AuPtW (No. 129), (100)-oriented surface, 5.5 Å thick film
functional: BLYP
remark: doubtful: it includes the strain energy of another functional's geometry
surface energy: 0.97 J/m2

AuNb2 (No. 129)
functional: HSE
density of states within about 0.4 eV of the Fermi level: 0.595 states/eV per atom

Br2Cl4Rb2Zr (No. 87)
functional: r²SCAN
remark: doubtful
electron effective mass: 2.10 m_e

SrSiO3 (Pm-3m), Cr substituting for Si, 1 in 8
functional: r²SCAN
lattice constant a: 3.681 Å
mean distance from the doped site to its 6 nearest neighbours: 1.926 Å
change in volume per atom: 1.945 %